First-principles data

r2SCAN predicts that SnAu<sub>3</sub>Ca<sub>2</sub> in No. 25 has a N(E<sub>F</sub>) including spin-orbit coupling of 0.40 per eV per atom.
r2SCAN predicts that Zr<sub>2</sub>CSb in No. 194 has a N(E<sub>F</sub>) including spin-orbit coupling of 0.50 per eV per atom.
r2SCAN gives AuVSc<sub>2</sub>N in No. 123 a N(E<sub>F</sub>) including spin-orbit coupling of 0.41 per eV per atom.
r2SCAN predicts that Ta3V2Mo in Cmmm has a N(E<sub>F</sub>) including spin-orbit coupling of 0.84 per eV per atom.
r2SCAN predicts that AlIr<sub>5</sub>Sc<sub>4</sub> in No. 123 has a N(E<sub>F</sub>) including spin-orbit coupling of 0.16 per eV per atom and a binding energy per atom relative to free atoms (SOC included) of 6.23 eV/atom.
r2SCAN predicts that PdNi<sub>3</sub>Zr<sub>2</sub>HfAs<sub>4</sub> in No. 6 has a N(E<sub>F</sub>) including spin-orbit coupling of 0.15 per eV per atom.
r2SCAN predicts that VTi<sub>2</sub>Sb in No. 131 has a N(E<sub>F</sub>) including spin-orbit coupling of 1.07 per eV per atom.
r2SCAN predicts that Au<sub>2</sub>Pd<sub>2</sub>Ti in No. 12 has a N(E<sub>F</sub>) including spin-orbit coupling of 0.53 per eV per atom.
r2SCAN predicts that PuLi<sub>3</sub>N<sub>3</sub> in No. 139 has a N(E<sub>F</sub>) including spin-orbit coupling of 0.06 per eV per atom.
r2SCAN+rVV10 predicts that SnAgTeSe<sub>4</sub> in No. 74 has a N(E<sub>F</sub>) including spin-orbit coupling of 0.36 per eV per atom.
r2SCAN+rVV10 predicts that Au<sub>2</sub>NpRbSb<sub>2</sub> in No. 164 has a N(E<sub>F</sub>) including spin-orbit coupling of 0.14 per eV per atom.
r2SCAN gives Au<sub>4</sub>Ag<sub>3</sub>Pt<sub>2</sub> in No. 12 a N(E<sub>F</sub>) including spin-orbit coupling of 0.29 per eV per atom.
r2SCAN gives HfUSr<sub>2</sub>P<sub>4</sub> in No. 10 a N(E<sub>F</sub>) including spin-orbit coupling of 0.29 per eV per atom.
r2SCAN gives Pd9Bi2Sb in P4/mmm a N(E<sub>F</sub>) including spin-orbit coupling of 0.84 per eV per atom.
r2SCAN gives Sn<sub>2</sub>RuLa<sub>2</sub> in No. 12 a N(E<sub>F</sub>) including spin-orbit coupling of 0.69 per eV per atom.
r2SCAN+rVV10 gives YbFrSe<sub>2</sub> in No. 166 a N(E<sub>F</sub>) including spin-orbit coupling of 0.79 per eV per atom.
r2SCAN gives Ag<sub>5</sub>Pt<sub>4</sub> in No. 8 a N(E<sub>F</sub>) including spin-orbit coupling of 0.62 per eV per atom.
r2SCAN gives Zn<sub>3</sub>Ta<sub>2</sub>Hf<sub>4</sub>C<sub>3</sub> in No. 15 a N(E<sub>F</sub>) including spin-orbit coupling of 0.34 per eV per atom and a binding energy per atom relative to free atoms (SOC included) of 6.14 eV/atom.
r2SCAN gives NbFeRuPt in Pmmm a N(E<sub>F</sub>) including spin-orbit coupling of 0.48 per eV per atom and a binding energy per atom relative to free atoms (SOC included) of 5.92 eV/atom.
r2SCAN+rVV10 gives Ba2La4Bi3N2 in I4/mmm a N(E<sub>F</sub>) including spin-orbit coupling of 0.31 per eV per atom.
r2SCAN+U predicts that Ir<sub>2</sub>NiO<sub>6</sub> in No. 136 has a N(E<sub>F</sub>) including spin-orbit coupling of 0.39 per eV per atom.
r2SCAN gives Sn<sub>4</sub>InMg<sub>5</sub> in No. 123 a N(E<sub>F</sub>) including spin-orbit coupling of 0.42 per eV per atom.
r2SCAN gives Sc2IrPt3Si4 in P-4m2 a N(E<sub>F</sub>) including spin-orbit coupling of 0.39 per eV per atom and a binding energy per atom relative to free atoms (SOC included) of 5.88 eV/atom.
r2SCAN predicts that Ir<sub>3</sub>Rh<sub>4</sub>Co<sub>2</sub> in No. 12 has a N(E<sub>F</sub>) including spin-orbit coupling of 1.02 per eV per atom and a binding energy per atom relative to free atoms (SOC included) of 5.48 eV/atom.